gadolinium carbide GdC2 [I4/mmm, #139], (110) slab, 5.2 Å thick film by DFT-PBEsol (remark: not the ground state) => work function 2.64 eV
L10 PtCo(110) [P4/mmm, #123], 11.3 Å thick film by DFT-PBE => work function 4.93 eV
niobium phosphide NbP [I41md, #109], (110) slab, 10.6 Å thick film by WC => work function 3.90 eV
Fe3Ge, (111) film, about 8 Å thick, with Ni for the outermost Fe by DFT-PBEsol => work function 4.85 eV